DFT results

When the etch step (*O)2SiF2 + HF(g) + H2O(g) → (*O)SiF3 + *OH + H2O(g) (HF breaking the Si-O back bond, with H2O as the proton's relay; once the site has reacted with 1 HF) on α-cristobalite SiO2(101) with 4.9 single silanols per nm² (1.63 nm² cell) is calculated with RPBE//r2SCAN+rVV10 (remark: not checked against measurements), the co-adsorption energy of both molecules before reaction (negative if bound) is -0.70 eV, the E_rxn, isolated reactants to isolated products is -0.03 eV, the overall reaction energy at the most favorable site found, separated reactants to separated products is -0.29 eV, the energy of reaction from the isolated reactants to the adsorbed products, without desorption is -0.35 eV and the desorption energy (E_des) of the gas-phase product is 0.32 eV.